isolated slab with 8 metal-atom layers built from bulk ferroelectric Pca21 ZrO2 in the (101) orientation, c as the polar axis, 2 O removed from each side per 37 Å² cell, 2 F added for every O removed by PBEsol on r²SCAN+rVV10 geometries (remark: not checked against measurements) => energy of the crystal that it was cut from relative to the bulk monoclinic (P21/c) phase 52.3 meV per cation
gaseous Sr(C5Me5), name: (pentamethylcyclopentadienyl)strontium by r²SCAN-D4//ωB97X-D3(BJ) (remark: not checked against measurements) => vertical ionization energy 4.67 eV, adiabatic ionization energy 4.61 eV, vertical electron affinity 0.59 eV, adiabatic electron affinity 0.67 eV, anion vertical detachment energy 0.69 eV
HF2⁻-induced rupture of the Si–O linkage of Si(OH)2F-OH in aqueous medium, explicit solvation by 3 further H2O, 1 mol dm⁻³ etchant, by an associative mechanism by r²SCAN-D4/SMD//B3LYP-D4 (remark: this method missed its lab check; the change with temperature is unreliable) => log10 of the Eyring rate per bond in s⁻¹ (80 °C, 1 mol/L of etchant) 8.3
4H-SiC (P63mc, No. 186), P(Si)–H(i) pair, 4H polytype, charge +1, spin 1/2, on the hexagonal site of Si, about C3v symmetry, nucleus: C with 1 P at 1.77 Å and 3 Si at 1.92 to 1.93 Å, 1.77 Å from the atom with the most spin, mean of 3 alike by r²SCAN on HSE06 geometries (remark: this charge is never the stable one; in a test radical the isotropic part was over 25% off the all-electron value) => isotropic ¹³C hyperfine coupling a 20.7 MHz, axial ¹³C hyperfine coupling b (A∥ = a + 2b) 5.06 MHz
vapor-phase ligand metathesis of SiCl(CH3)3 with BH3 giving SiHCl(CH3)2 and BH2CH3 by ωB97M-V//ωB97X-D3(BJ) (remark: not checked against measurements) => reaction enthalpy at 298 K -2.9 kJ/mol, Gibbs energy of reaction at 100 °C and 1 bar -15.1 kJ/mol, Gibbs energy of reaction at 200 °C and 1 bar -18.2 kJ/mol, Gibbs energy of reaction at 300 °C and 1 bar -21.2 kJ/mol, Gibbs energy of reaction at 400 °C and 1 bar -24.2 kJ/mol
O-site N dopant in amorphous InGaZnO (In/Ga/Zn = 3/1/1), averaged across sites by r2SCAN (remark: a learned potential made the glass; not checked against measurements, and a related check on crystals missed) => transition level above valence band (+1/-1) 0.81 eV
gas-phase ion-pair formation e⁻ + NiCl2(NHMe2) → NiCl2⁻ + HNMe2⁺ + e⁻ by ωB97M-V//ωB97X-D3(BJ) (remark: not checked against measurements) => thermochemical threshold energy at 0 K 6.65 eV
gas-phase reaction AlF3 + NH3 → AlF2(NH2) + HF by ωB97M-V//PBE0-D3(BJ) (remark: not checked against measurements) => reaction enthalpy at 298 K 72.2 kJ/mol, Gibbs energy of reaction at 298 K and 1 bar 71 kJ/mol, Gibbs energy of reaction at 500 K and 1 bar 70 kJ/mol, Gibbs energy of reaction at 700 K and 1 bar 68 kJ/mol
bare C54-TiSi2(001), reaction Ru(tmm)(CO)3 → Ru(tmm)(CO)2* + CO* (Ru(tmm)(CO)3 = tricarbonyl(trimethylenemethane)ruthenium) at a full inhibitor layer of (dimethylamino)trimethylsilane (bound by SiMe3(NMe2) → SiC3H9* + C2H6N*; 1.3 per nm²), 1.57 nm² cell, gas at 10 Pa by transition-state theory on r²SCAN+rVV10 (remark: not checked against measurements; from a constrained structure, not a true saddle; the inhibitors move aside, over an unknown barrier; the slab has a lower form; with estimated vibrations) => log10 of the reverse rate constant in s⁻¹ (250 °C) 11.3, log10 of the forward rate per site in s⁻¹, ignoring the reverse reaction (250 °C) 4.2
a-GaZnO (Ga:Zn = 1:5), Ga atom (bonded to 4 O; 2.46 Å from the defect) at interstitial H (charge -1; as a hydroxyl; nearest metals Zn at 2.3 Å, Zn at 2.4 Å, Ga at 2.5 Å, Zn at 2.5 Å and Zn at 2.6 Å) by r2SCAN (remark: such values missed their lab check; a learned potential made the glass; it may ionize in a larger cell; metals trap two of the electrons, and in HSE06 such forms are almost never as stable as charge +1; includes a lasting rearrangement of the glass) => quadrupole coupling C_Q of ⁷¹Ga 19.9 MHz, field-gradient asymmetry η 0.75
wurtzite GaN co-doped with Li (4.17% of cation sites) and Si (8.33% of cation sites), zero pressure, one Ga42Si4Li2N48 SQS by PBEsol (remark: the same calculation in HSE06 missed its lab check) => theoretical band gap (counting any defect levels) 1.48 eV
Si–O bond cleavage in Si(OH)3-OSiH3 (a cluster model of SiO2) by H2SO4 in aqueous solution, 3 more waters included explicitly, 1 mol dm⁻³ etchant with its components already associated, proceeds associatively by r²SCAN-D4/SMD//B3LYP-D4 (remark: this method missed its lab check; the change with temperature is unreliable) => log10 of the Eyring rate per bond in s⁻¹ (80 °C, 1 mol/L of preassociated etchant) 1.4, log10 of the Eyring rate per bond in s⁻¹ (160 °C, 1 mol/L of preassociated etchant) 1.6